## otherwise clean Si(001)-2×1, with its top layer of Ge, gain peak (mostly the Ge-H stretch of GeH bonded to Ge and two Si) in the infrared difference spectrum (after less before, reacting groups only, field normal to the surface, 20 cm-1 line width) of the step SiH2* → SiH* + H* (bridging neighbouring atoms of two dimers in one row (Ge and Ge)), 2.4 nm² supercell
r²SCAN+rVV10 results
remark: not checked against measurements; the product may have lower forms
height-matched single-line IR intensity gained per simulation cell: 18 km/mol